Calculated properties

* MgSc5N6 (C2/m, no. 12): DFT (r2SCAN) formation energy -1.88 eV/atom
* SrNi2ZnF8 (100) surface (Cmmm, no. 65), 10.2 Å slab: DFT (PBEsol) γ_surf 0.57 J m⁻²
* YSc2InN4 (Cmmm, no. 65): DFT (r2SCAN) lattice parameter a 6.508 angstrom, unit-cell parameter b 9.366 angstrom, c lattice constant 3.296 angstrom
* Hf2WTiO8 (Cmm2): DFT (PBEsol) density of states within about 0.4 eV of the Fermi energy 0.369 states/eV per atom, spin polarisation of the electronic states near the Fermi level 50.74 %, G_VRH 96.97 GPa, E_Hill 255.4 GPa, max. atomic spin moment ms 0.704 Bohr magnetons, νH 0.317
* Nb3WMo4 (P4/mmm), V substituting for W, 1 in 4: r²SCAN+SOC (remark: doubtful: it includes the strain energy of another functional's geometry) substitution energy -0.04 eV
* PtZnAg7 (Imm2, no. 44): hybrid DFT (HSE06) density of states within about 0.4 eV of the Fermi energy 0.216 states/eV per atom, energy of mixing ΔE_mix (reference states: PtZn8 and PtAg8, both in space group I4/mmm) -16.23 meV atom⁻¹
* Ti2TaGe2 (100) surface (P4/mbm, no. 127), 13.5 Å slab: SCAN+rVV10 density of states within about 0.2 eV of the Fermi energy 0.719 states/eV per atom
* TaWSi4 (110) surface (P4/mmm, no. 123), 6.8 Å slab: DFT (PBEsol) γ_surf 2.51 J m⁻²